First-principles data

[mBEEF] BaN₃Os (space group Pmc2₁, no. 26): electronic DOS in a window of about ±0.2 eV centered on the Fermi energy = 0.148 states/eV per atom
[vdW-DF-cx] P₃Sc₂Y (space group I4/mmm, no. 139): electronic DOS in a window of about ±0.2 eV centered on the Fermi energy = 0.126 states/eV per atom
[DFT (LDA)] KReBr6 (space group R-3), -2% biaxial strain in the (0001) plane: electronic DOS in a window of about ±0.2 eV centered on the Fermi energy = 0.598 states/eV per atom, spin polarization P close to the Fermi level = 96.01 %, largest atomic spin magnetic moment = 1.431 μB
[DFT (LDA)] Co₂CuIn (space group P4/mmm, no. 123): electronic DOS in a window of about ±0.2 eV centered on the Fermi energy = 1.603 states/eV per atom, spin polarization P close to the Fermi level = -80.28 %, largest atomic spin magnetic moment = 1.402 μB
[DFT (r2SCAN)] rock-salt ZnTe (space group Fm-3m): electronic DOS in a window of about ±0.2 eV centered on the Fermi energy = 0.470 states/eV per atom, mean Fermi velocity ⟨vF⟩ = 6.049 10⁵ m/s, relative energy E_rel (reference: P63/mmc structure) = 115.3 meV per atom
[hybrid DFT (HSE06)] ZrV2N (space group P4/nmm): electronic DOS in a window of about ±0.2 eV centered on the Fermi energy = 0.680 states/eV per atom
[r²SCAN+rVV10] Mo3Se4 (space group R-3m) (remark: not the ground state): electronic DOS in a window of about ±0.2 eV centered on the Fermi energy = 0.317 states/eV per atom, spin polarization P close to the Fermi level = -89.15 %, G_VRH = 25.89 GPa, Hill Young's modulus EH = 67.06 GPa, C11 = 112.1 GPa, C12 = 38.51 GPa
[rev-vdW-DF2] WTiS2Se2 (space group P-6m2), +1.2% biaxial strain in the (0001) plane (remark: doubtful: the average over energy may be far from the value at the Fermi level itself, and can even change the other way): electronic DOS in a window of about ±0.2 eV centered on the Fermi energy = 0.493 states/eV per atom
[hybrid DFT (HSE06)] SnSi5C2 (space group Pmm2), +5.4% shear strain between [010] and [100]: electronic DOS in a window of about ±0.2 eV centered on the Fermi energy = 0.211 states/eV per atom
[optB86b-vdW] Ba₂GeO₆Pb (space group P4/mmm, no. 123): electronic DOS in a window of about ±0.2 eV centered on the Fermi energy = 0.350 states/eV per atom
[DFT (r2SCAN)] Co₈Cr (space group I4/mmm, no. 139): electronic DOS in a window of about ±0.2 eV centered on the Fermi energy = 0.779 states/eV per atom, spin polarization P close to the Fermi level = -14.73 %, largest atomic spin magnetic moment = 2.769 μB
[rMS-RPBEl] AlLaZn (space group P6₃mc, no. 186), on the lattice of LaZnIn: electronic DOS in a window of about ±0.2 eV centered on the Fermi energy = 0.204 states/eV per atom
[DFT (r2SCAN)] AuMg₄Pd₃ (space group R3̄m, no. 166): electronic DOS in a window of about ±0.2 eV centered on the Fermi energy = 0.320 states/eV per atom
[DFT (r2SCAN)] Co₅Fe₂Ni₃ (space group P3m1, no. 156): electronic DOS in a window of about ±0.2 eV centered on the Fermi energy = 0.794 states/eV per atom, spin polarization P close to the Fermi level = -67.74 %, largest atomic spin magnetic moment = 2.816 μB
[DFT (PBEsol)] WMoP2As2 (space group Cm), +0.75% biaxial strain in the (010) plane: electronic DOS in a window of about ±0.2 eV centered on the Fermi energy = 0.176 states/eV per atom, energy difference ΔE with respect to the unstrained lattice = 1.917 meV per atom, average in-plane stress (σxx + σyy)/2 (tensile > 0) = 2.733 GPa
[DFT (r2SCAN)] A15 niobium-germanium (space group Pm3̄n, no. 223), -1.5% biaxial strain in the (111) plane, other dimensions held (remark: doubtful: the cells may differ in a second way, such as a distortion that only some of them made, so their differences needn't come from the stated change): electronic DOS in a window of about ±0.2 eV centered on the Fermi energy = 1.241 states/eV per atom, energy difference ΔE with respect to the unstrained lattice = 9.167 meV per atom, average in-plane stress (σxx + σyy)/2 (tensile > 0) = -6.260 GPa
[MGGAC] BGa₃InSb₅ (space group R3m, no. 160): electronic DOS in a window of about ±0.2 eV centered on the Fermi energy = 0.028 states/eV per atom
[DFT (PBEsol)] AuSbSe (space group C2/m), at 6 GPa: electronic DOS in a window of about ±0.2 eV centered on the Fermi energy = 0.315 states/eV per atom
[DFT (PBEsol)] InMg₄Pd₃ (space group P4/mmm, no. 123): electronic DOS in a window of about ±0.2 eV centered on the Fermi energy = 0.330 states/eV per atom
[DFT (PBEsol)] BSiTi₃ (space group Cmcm, no. 63), at 6 GPa: electronic DOS in a window of about ±0.2 eV centered on the Fermi energy = 0.646 states/eV per atom
[DFT (PBEsol)] LaRu₂Si₂Sr (space group P4mm, no. 99): electronic DOS in a window of about ±0.2 eV centered on the Fermi energy = 0.711 states/eV per atom, G_VRH = 39.49 GPa, Hill Young's modulus EH = 95.86 GPa, C11 = 180.1 GPa, C12 = 67.28 GPa, C13 = 29.40 GPa
[DFT (r2SCAN)] Fe₄Ga₅Mn (space group P4/mmm, no. 123): electronic DOS in a window of about ±0.2 eV centered on the Fermi energy = 0.854 states/eV per atom, spin polarization P close to the Fermi level = -63.22 %, largest atomic spin magnetic moment = 3.145 μB
[DFT (LDA)] Al₂Au₃Sr (space group P6/mmm, no. 191) (remark: doubtful): electronic DOS in a window of about ±0.2 eV centered on the Fermi energy = 0.370 states/eV per atom
[WC] TaTi₂ (space group Fd3̄m, no. 227): electronic DOS in a window of about ±0.2 eV centered on the Fermi energy = 1.841 states/eV per atom, spin polarization P close to the Fermi level = 8.30 %, largest atomic spin magnetic moment = 0.510 μB